When a nitrogen substitutional on carbon (site 1 of 4) in 8H-SiC (4.17% N doping) is calculated with DFT-LDA (remark: doubtful), the net spin moment of the cell is 0.000 μB and the largest spin moment on one atom is 0.000 μB.
We ran DFT (PBEsol) on a silicon substitutional on nitrogen (next to 3 Al and 1 In) in InAlN₂ (#156) (1 out of 18) and found that its net spin moment of the cell is 0.997 μB and its largest spin moment on one atom is 0.176 μB.
We ran DFT (PBEsol) on a neutral O interstitial in BaMnO3 (Pm-3m) (40-atom cell) and found that its net spin moment of the cell is 0.000 μB and its largest spin moment on one atom is 2.170 μB.
When a neutral vacancy on the manganese sublattice in MnCoF₄ (#35) (calculated in a cell of 24 atoms) is calculated with PBE+U (remark: doubtful: the moment doesn't fit the electron count, so bands are partly filled on this k-mesh), the net spin moment of the cell is 3.867 μB and the largest spin moment on one atom is 4.651 μB.
We ran DFT (PBEsol) on a scandium substitutional on zirconium in ZrSiC₂ (#186) (+1% biaxial strain in the (0001) plane (indexed on the ordered cell), 12.5% Sc doping) (remark: doubtful) and found that its net spin moment of the cell is 0.312 μB and its largest spin moment on one atom is 0.018 μB.
When a neutral interstitial hydrogen atom in Y₂O₃ (#167) (calculated in a cell of 30 atoms) is calculated with DFT-LDA, the net spin moment of the cell is 1 μB and the largest spin moment on one atom is 0.350 μB.
We ran PBE+D3 on a neutral vacancy on the aluminum sublattice (next to 1 Al and 3 Se) in Al₂SeS (#160) (calculated in a cell of 28 atoms) (remark: doubtful: the moment doesn't fit the electron count, so bands are partly filled on this k-mesh) and found that its net spin moment of the cell is 0.758 μB and its largest spin moment on one atom is 0.059 μB.
When a carbon substitutional on nitrogen (next to 4 Si) in GeSi₅N₈ (#166) (1 out of 16) is calculated with r2SCAN meta-GGA, the net spin moment of the cell is 0.999 μB and the largest spin moment on one atom is 0.345 μB.